Simulation summary

Within PET-OMat-S (machine-learned potential), A15 Nb₃Al (-1% biaxial strain in the (110) plane) is found to have an energy relative to the unstrained structure of 1.689 meV atom⁻¹ and a mean in-plane stress (negative in compression) of -1.620 GPa.

Within DFT (PBE), TiMo₃Co₈ in P4̄m2 (+2% biaxial strain in the (001) plane) is found to have a net spin moment of 0.38 μB per atom.

layered hexagonal AlN in P63/mmc (started as P63/mmc) was studied in DFT (PBE) (remark: doubtful: it includes the strain energy of another functional's geometry), where its ΔE relative to the WZ phase equals 114.7 meV atom⁻¹.

Ca3PbF8 in P4/mmm was studied in DFT (r2SCAN), where its harmonic average of the effective mass of holes over crystal directions equals 3.111 mₑ.